Calculated properties

Zn2TeS (Cm, monoclinic) by HSE06 => theoretical smallest valence-to-conduction band separation at the same k-point 2.04 eV, theoretical Eg (with SOC) 1.92 eV, mass per unit volume 4.99 g cm⁻³, energy relative to the most stable decomposition products 49 meV atom⁻¹; vs lab value: ZnS0.5Te0.5 (alloy): band gap = 2.36 eV
Hg3MoO6 (P-1, triclinic) by HSE06 => theoretical smallest valence-to-conduction band separation at the same k-point 2.80 eV